First-principles data

PBE gives InGaN2 in Cm (+1.5% uniaxial strain along [100]) (remark: doubtful: the gap is so narrow that the bands may be inverted) an effective mass of electrons of 0.05 m₀.
r2SCAN+D3(BJ) predicts that ordered In₀.₇₅Ga₀.₂₅Te₀.₅Se₀.₅ in #156 (+1% [11̄00] uniaxial strain) has an effective mass of electrons of 0.10 m₀.
LDA gives Si5GeP8 in Cc an effective mass of electrons of 0.40 m₀.
r²SCAN gives BIn₅N₆ in #146 an effective mass of electrons of 0.06 m₀.
AM05 gives 2H-CuInO₂ (+2% [0001] uniaxial strain) (remark: doubtful: the gap is so narrow that the bands may be inverted) an effective mass of electrons of 0.47 m₀.
PBEsol gives O₆Sr₂WZn in #14 (+1.5% [010] uniaxial strain) an effective mass of electrons of 1.81 m₀.
PBEsol gives cubic BaO₃Zr in #221 (uniaxial strain ∥ [110]: -2.4%, transverse dimensions constant) an effective mass of electrons of 0.46 m₀.
GLLB-SC predicts that 3C-GaP has an effective mass of electrons of 0.31 m₀. Measurements on GaP (F-43m) find an electron mass of 0.25 m_e (n-type, cyclotron mass, B along [100], pulsed-field cyclotron resonance).
PBEsol predicts that Li₂S₄SnTl₂ in #72 has an effective mass of electrons of 0.47 m₀.
PBEsol gives NbO₅V in #8 ((001) in-plane biaxial strain of -1.2%) an effective mass of electrons of 1.35 m₀.
vdW-DF-cx predicts that CFKO₃Pb in #187 has an effective mass of electrons of 0.63 m₀.
PBE+D3 predicts that Sb3AsSe3 in R3m (-1.2% uniaxial strain along [1-100]) (remark: doubtful) has an effective mass of electrons of 1.30 m₀.
PBE predicts that Hf2Si3C5 in R3m (+3% biaxial strain in the (0001) plane) has an effective mass of electrons of 0.72 m₀.
MS2 predicts that chalcopyrite As₂GeMg (in the unit cell of CdGeAs₂) has an effective mass of electrons of 0.10 m₀.
GLLB-SC predicts that wurtzite AlN in #186 has an effective mass of electrons of 0.32 m₀.
PBEsol gives AlInO₃ in #160 an effective mass of electrons of 0.26 m₀.
PBEsol gives ordered PbS₀.₅Te₀.₅ in #12 (uniaxial strain ∥ [001]: +3%, transverse dimensions constant) an effective mass of electrons of 0.13 m₀.
PBE gives AgCs₂CuO₂ in #12 an effective mass of electrons of 1.06 m₀.
rev-vdW-DF2 gives Ge2SSe in P21/m (-1.5% uniaxial strain along [010]) an effective mass of electrons of 0.25 m₀.
vdW-DF-cx gives CuMnO₂ in #2 (under biaxial strain of +2.4% in the (100) plane, other dimensions fixed) an effective mass of electrons of 0.92 m₀.
LDA gives O₂SnZn in #99 an effective mass of electrons of 0.47 m₀.
optB88-vdW predicts that ordered Sn₀.₅Si₀.₅O₂ in #5 (under 4 GPa) has an effective mass of electrons of 0.53 m₀.
rVV10 predicts that S₈Sn₃Zr in #164 has an effective mass of electrons of 0.54 m₀.
WC predicts that cristobalite-like BO₄P has an effective mass of electrons of 0.58 m₀.